The band of the Si-O stretch of OH bonded to Si (mixed with the motion of the slab's own bonds; 3 modes per cell) at the reacting site after the step Mo(CO)6 → Mo(CO)5* + CO on α-cristobalite SiO2(101) surface with 4.9 single silanol groups per nm² (cell covering 1.6 square nanometres) was studied in r2SCAN+rVV10 (remark: not checked against measurements; the product may have lower forms), where its IR intensity per cell with the field normal to the surface equals 140 km/mol.